DFT results

Within HSE06, a Ge_{Sb} center in half-Heusler TaRuSb is found to have a (-1/0) level relative to the valence band maximum of 0.01 eV and a (-1/0) level's depth below the conduction band minimum of 1.28 eV. Tb on Cu's site in Cu3GaAl2Se6 in C2 (site 2a at 0 0 0) was studied in r²SCAN with HSE06 band edges (remark: further charges may be stable; 4f levels left out), where its (0/+2) level relative to the valence band maximum equals 1.43 eV and its (0/+2) level's depth below the conduction band minimum equals 0.48 eV. Within r²SCAN, Ba2 Cr1 Cu2 F12 in P-1, No. 2 is found to have a calculated band gap of 0.00 eV. ICl3 in P21/c was studied in r²SCAN+rVV10, where its minimum iodine–chlorine bond distance d_min equals 2.40 Å. D022 NbAl3(1 0 1) surface (top layer Al, then Al and Nb and, on the other side, top layer Al, then Nb) was studied in r²SCAN, where its avg. surface energy γs equals 2.29 J/m^2 and its azimuthally averaged mean surface stress (tensile > 0) equals 1.5 N/m. A Sm_{Ca} center in Ca4 N4 Ti1 in P-1, No. 2 (2i site at (0.27, 0.52, 0.93)) was studied in r²SCAN with HSE06 band edges (remark: 4f levels left out), where its (0/+1) level relative to the valence band maximum equals 2.33 eV and its (0/+1) level's depth below the conduction band minimum equals 0.15 eV. Be1 Cd3 Te4(1 1 0) surface in I-42m, No. 121 (top layer CdBeTe2, then Te, from the bulk band edges) was studied in HSE06, where its valence band maximum below the vacuum level equals 5.77 eV. Within r²SCAN, diffusion of interstitial copper in Cd1 Te1 (charge state +1) (remark: this method missed its lab check) is found to have an E_mig for diffusion in three dimensions of 0.43 eV. Within r²SCAN, Pr2 Tl1(0 1 0) surface in Pmmn, No. 59 (top layer Pr, then Pr2Tl2) is found to have a shift of the outer Pr atoms toward the vacuum, relative to the slab midplane of -0.09 Å. Rh2O3(II)-type In2O3(0 0 1) surface (top layer half a layer of O, then O and In, from the bulk band edges) was studied in HSE06, where its valence band maximum below the vacuum level equals 7.75 eV. In the lab, In2O3 (Ia-3) shows an ionisation energy of 8.15 eV. Within r²SCAN, Au5 Ga1 Mg1(1 1 2) surface in P4/mmm, No. 123 (top layer 2 Au, then MgAuGa) is found to have a half the trace of the surface stress tensor (tensile positive) of 2.3 N/m. The (100) surface of Ca2FeNi3Ge4 in P-4m2 (ending in CaNi2Ge2 over CaFeNiGe2 and, on the other side, ending in CaFeNiGe2 over CaNi2Ge2) was studied in r²SCAN, where its avg. surface energy γs equals 1.20 J/m^2 and its azimuthally averaged mean surface stress (tensile > 0) equals 1.1 N/m. Sb on Ge's site in PdGeS3 in C2/m was studied in r²SCAN+rVV10 with HSE06 band edges, where its number of singly occupied orbitals in the +1 charge state equals 0.00, its number of singly occupied orbitals in the 0 charge state equals 1 and its number of singly occupied orbitals in the -1 charge state equals 0.00. The B_{Be}-V_{Be} associate in bromellite (BeO) was studied in HSE06 (remark: shallow levels aren't counted), where its most positive stable charge state equals 2 e. Within r²SCAN with HSE06 band edges, a H_{i} center in Ba2 C2 F3 O6 Y1 in Pbcn, No. 60 is found to have a (-1/+1) level relative to the valence band maximum of 3.75 eV and a (-1/+1) level's depth below the conduction band minimum of 3.61 eV. An Ag_{i} center in β-SiC was studied in HSE06 (remark: further charges may be stable), where its (0/+1) level's depth below the conduction band minimum equals 0.04 eV.